First-principles data

Q: What does r²SCAN give for platinum incorporated on the copper sublattice in chalcopyrite CuGaTe₂ (1 in every 8 substituted)?
A: The substitution energy E_sub is 0.72 eV.